DFT results

H-terminated Si0.5Ge0.5(100)-(2×1) (one H per dimer atom), reaction Ge-H* + SiMe3(NMe2) → Ge-SiMe3* + HNMe2 (SiMe3(NMe2) = (dimethylamino)trimethylsilane), 1.22 nm² cell
functional: r2SCAN+rVV10
remark: one random arrangement of the alloy
length of the new Si-Ge bond in the product: 2.40 Å

(110) face of germanium capped with hydrogen atoms, reaction SiHSiH3(g) + H* → SiH2(SiH3)* (insertion in a surface bond) at a surface Ge atom, 1.36 nm² cell
functional: r2SCAN+rVV10
length of the new Si-Ge bond in the product: 2.39 Å
length of the new Si-H bond in the product: 1.49 Å